First-principles data

Crystal	Space group	System	Method	Remark	Result
Cu2O	Pn-3m	at 2 GPa	r2SCAN	-	lowest ω_opt(Γ) (< 0 if imaginary) 70.49 cm⁻¹
trirutile-type magnesium tantalate	-	(001) biaxial strain, ε = +3%	r2SCAN	-	strain energy per atom 21.80 meV/atom; half-trace of the in-plane stress tensor (compression negative) 9.798 GPa
Ca2ZnO3	Immm	-	GW (G₀W₀@r²SCAN)	-	computed lowest direct band-gap energy E_dir 4.781 eV
tetragonal Pt3Ru	No. 139	-	r2SCAN	-	resistivity ρ at 300 K 10.9 micro-ohm cm
rhombohedral Al2In2Sc3N7	No. 166	+2% (0001) biaxial strain, out-of-plane dimension fixed	PET-OMat-S (machine-learned potential)	without LO-TO splitting	ω_max(Γ) 622 cm⁻¹
tetragonal Al3P2As	No. 115	-	GFN1-xTB (tight binding)	-	B_0 69 GPa
orthorhombic ordered Hf0.75Ti0.25C	No. 47	-	PBEsol	-	D(E) averaged from about 0.2 eV below to about 0.2 eV above E_F 0.147 states/eV per atom; G_VRH 185.3 GPa; Hill-averaged Young's modulus 445.6 GPa; Poisson's ratio (Voigt–Reuss–Hill average) 0.203; longitudinal wave velocity of the polycrystalline aggregate 6.656 km/s; isotropic aggregate V_S 4.065 km/s
hexagonal GaY2Lu3N6	No. 187	-	SCAN	-	computed lowest direct band-gap energy E_dir 1.398 eV
monoclinic magnesium indium oxide	No. 11	-	PBEsol	-	low-frequency dielectric constant 10.5
orthorhombic AgNiTi4	No. 65	lattice fixed to that of Ti4PdAg	HSE06	-	computed electronic band gap 0.00 eV
orthorhombic AlHf2Si2	No. 71	(010) biaxial strain, ε = -0.8%	LDA	-	D(E) averaged from about 0.2 eV below to about 0.2 eV above E_F 0.401 states/eV per atom
trigonal NiIr2	No. 164	-	HISS	-	volume per atom 13.4 Å³ per atom